Calculated properties

formula & space group & method & mixing energy relative to HgCd$_{3}$S$_{2}$Se$_{2}$ and MgCd$_{3}$S$_{2}$Se$_{2}$ in the R3m structure [meV/atom] \\
\hline
MgHgCd$_{6}$S$_{4}$Se$_{4}$ & Pm & HSE & 0.350 \\